Compound & Space group & Case & Method & Remark & Result \\
\hline
α-quartz O$_{2}$Si & - & C–Mg complex (C$_{O}$–Mg$_{Si}$), charge -1, spin 1/2, about C1 symmetry, nucleus: O with 2 Si at 1.61 to 1.63 Å, 2.88 Å from the atom with the most spin & r2SCAN on HSE06 geometries & in a test radical the isotropic part was over 25% off the all-electron value & ¹⁷O hyperfine coupling (A$_{xx}$ + A$_{yy}$ + A$_{zz}$)/3 -4.55 MHz; anisotropic ¹⁷O hyperfine coupling constant b (A∥ = a + 2b) -2.28 MHz \\
monoclinic HfO$_{2}$ & #14 & Ta substituting for Hf (Ta$_{Hf}$), charge -1, spin 1, about C1 symmetry, nucleus: O with 3 Hf at 2.13 to 2.23 Å and 1 Ta at 2.21 Å, 2.21 Å from the atom with the most spin & PBEsol on HSE06 geometries & - & ¹⁷O hyperfine coupling (A$_{xx}$ + A$_{yy}$ + A$_{zz}$)/3 2.22 MHz; anisotropic ¹⁷O hyperfine coupling constant b (A∥ = a + 2b) -2.11 MHz; nuclear quadrupole coupling constant of ¹⁷O -1.07 MHz; N↑ − N↓ in the atom's Voronoi cell 0.078 electrons \\
GaInO$_{4}$Zn & #10 & Hf–O complex (Hf$_{In}$–O$_{i}$), Ga and Zn ordered in rows, charge 0, spin 1/2, on the In site with 6 O at a mean 2.19 Å, about Cs symmetry, nucleus: O with 1 O at 2.02 Å, 1 Zn at 2.07 Å, 1 Hf at 2.08 Å and 1 In at 2.08 Å, part of the defect and with the most spin, mean of 2 alike & PBEsol on HSE06 geometries & this charge is never the stable one & ¹⁷O hyperfine coupling (A$_{xx}$ + A$_{yy}$ + A$_{zz}$)/3 -46.9 MHz; anisotropic ¹⁷O hyperfine coupling constant b (A∥ = a + 2b) -73.8 MHz; nuclear quadrupole coupling constant of ¹⁷O -4.61 MHz; N↑ − N↓ in the atom's Voronoi cell 0.455 electrons \\
HfZrO4 & Pc & Ge on Hf's site, polar orthorhombic phase, Hf and Zr in alternate (001) planes, charge +1, spin 1/2, about C1 symmetry, nucleus: O with 1 Ge at 1.89 Å, 1 Zr at 2.39 Å and 1 Hf at 2.60 Å, with the most spin & DD-PBE0 on HSE06 geometries & - & ¹⁷O hyperfine coupling (A$_{xx}$ + A$_{yy}$ + A$_{zz}$)/3 -40.0 MHz; anisotropic ¹⁷O hyperfine coupling constant b (A∥ = a + 2b) -105 MHz; nuclear quadrupole coupling constant of ¹⁷O -9.93 MHz; N↑ − N↓ in the atom's Voronoi cell 0.673 electrons \\
α-quartz GeO2 & P3121 & N on O's site, charge 0, spin 1/2, about C1 symmetry, nucleus: O with 2 Ge at 1.74 to 1.75 Å, 3.29 Å from the atom with the most spin & r2SCAN on HSE06 geometries & in a test radical the isotropic part was over 25% off the all-electron value & ¹⁷O hyperfine coupling (A$_{xx}$ + A$_{yy}$ + A$_{zz}$)/3 -3.80 MHz; anisotropic ¹⁷O hyperfine coupling constant b (A∥ = a + 2b) -1.21 MHz \\
baddeleyite (O$_{2}$Zr) & - & Cl substituting for O (Cl$_{O}$), charge 0, spin 1/2, on the O site with 3 Zr at a mean 2.09 Å, about C1 symmetry, nucleus: O with 4 Zr at 2.10 to 2.30 Å, 2.1 Å from the atom with the most spin & DD-PBE0 on HSE06 geometries & - & ¹⁷O hyperfine coupling (A$_{xx}$ + A$_{yy}$ + A$_{zz}$)/3 1.54 MHz; anisotropic ¹⁷O hyperfine coupling constant b (A∥ = a + 2b) -6.65 MHz; nuclear quadrupole coupling constant of ¹⁷O -0.43 MHz; N↑ − N↓ in the atom's Voronoi cell 0.071 electrons \\
bixbyite In$_{2}$O$_{3}$ & #206 & Ca substituting for In (Ca$_{In}$), charge +1, spin 1, on the In site with 6 O at a mean 2.18 Å, about Ci symmetry, nucleus: O with 2 In at 2.15 to 2.23 Å and 1 Ca at 2.37 Å, with the most spin, mean of 2 alike & HSE06 & a lower, rearranged state exists & ¹⁷O hyperfine coupling (A$_{xx}$ + A$_{yy}$ + A$_{zz}$)/3 -19.9 MHz; anisotropic ¹⁷O hyperfine coupling constant b (A∥ = a + 2b) -56.9 MHz; nuclear quadrupole coupling constant of ¹⁷O -13.4 MHz; EFG asymmetry (V$_{xx}$ − V$_{yy}$)/V$_{zz}$ 0.30; N↑ − N↓ in the atom's Voronoi cell 0.757 electrons; atomic s spin population ρ$_{s}$ (PAW sphere) 0.011 electrons \\
α-Al$_{2}$O$_{3}$ & #167 & C–vacancy complex (C$_{Al}$–V$_{Al}$), charge +3, spin 5/2, about C1 symmetry, nucleus: O with 4 Al at 1.87 to 1.98 Å, 4.9 Å from the atom with the most spin, mean of 2 alike & PBEsol on HSE06 geometries & - & ¹⁷O hyperfine coupling (A$_{xx}$ + A$_{yy}$ + A$_{zz}$)/3 -3.42 MHz; anisotropic ¹⁷O hyperfine coupling constant b (A∥ = a + 2b) -4.99 MHz; nuclear quadrupole coupling constant of ¹⁷O 3.01 MHz; N↑ − N↓ in the atom's Voronoi cell 0.159 electrons \\
hexagonal La2O3 & P-3m1 & C on La's site, charge +3, spin 1, about C1 symmetry, nucleus: O with 5 La at 2.58 to 2.81 Å and 3 O at 2.73 to 2.92 Å, 4.26 Å from the atom with the most spin & HSE06 & a lower, rearranged state exists; not fully relaxed & ¹⁷O hyperfine coupling (A$_{xx}$ + A$_{yy}$ + A$_{zz}$)/3 -21.8 MHz; anisotropic ¹⁷O hyperfine coupling constant b (A∥ = a + 2b) -63.8 MHz; nuclear quadrupole coupling constant of ¹⁷O -15.6 MHz; EFG asymmetry (V$_{xx}$ − V$_{yy}$)/V$_{zz}$ 0.00; N↑ − N↓ in the atom's Voronoi cell 0.888 electrons; atomic s spin population ρ$_{s}$ (PAW sphere) 0.012 electrons \\